Computed values

Crystal & Symmetry & Case & Method & Remark & Result \\
\hline
AgInSeS & Cc & neutral Se vacancy, Se-rich & r²SCAN+rVV10 & - & formation energy 2.09 eV \\
CaMnSi & P4/nmm & (001) surface, ending in Ca over Si & r2SCAN meta-GGA & - & surface energy 0.51 J/m2 \\
cristobalite-type boron arsenate & - & native As interstitial (As$_{i}$) & r²SCAN with HSE06 band edges & - & transition level above valence band (0/-1) 4.54 eV; transition level below conduction band (0/-1) 2.32 eV \\
AlTi7N8 & Fm-3m & N migration by the vacancy mechanism, path: the easiest & r²SCAN on a learned potential's paths & - & migration barrier 4.04 eV \\
hexagonal yttrium oxide sulfide & P$\bar{3}$m1 & Cr-for-Y substitution (CrY) & r²SCAN with HSE06 band edges & - & emission width at 300 K (electron capture at charge 0) 0.64 eV \\
CsCl-type ruthenium monosilicide & Pm$\bar{3}$m & (111) slab, terminated by Ru over Si and, on the other side, terminated by Si over Ru & r2SCAN meta-GGA & - & mean surface energy 2.14 J/m²; mean tensile surface stress averaged over directions 4.2 N/m \\
BaPdTe & I4$_{1}$md & N-for-Te substitution (NTe) & HSE06 hybrid DFT & - & transition level above valence band (0/-1) 0.61 eV; transition level below conduction band (0/-1) 0.47 eV \\
LiBaAs & P-6m2 & Eu on Li's site, in the growth that favours it most & r²SCAN+rVV10 with HSE06 band edges & further charges may be stable & formation energy with Fermi level at valence band top (charge +2) 0.60 eV; formation energy with Fermi level at valence band top (charge +1) 0.42 eV; formation energy with Fermi level at valence band top (charge 0) 1.11 eV \\
BaRuO$_{4}$ & P2$_{1}$/c & - & r2SCAN meta-GGA & - & volume 17.2 Å³/atom \\
Fe$_{2}$B$_{7}$ & Pbam & (010) slab, terminated by 2 B over B & r2SCAN meta-GGA & - & work function 5.45 eV \\
alpha-quartz silicon dioxide & - & F–C complex (F$_{i}$–C$_{O}$) & r2SCAN meta-GGA & C_O–F_i can rearrange into a lower defect & metastable transition level above valence band (+2/+1) -0.39 eV; metastable transition level above valence band (-1/-2) 5.85 eV \\
CrOBr & Pmmn & (001) surface, ending in Br over Cr & r²SCAN+U+rVV10 & - & surface energy 0.14 J/m2 \\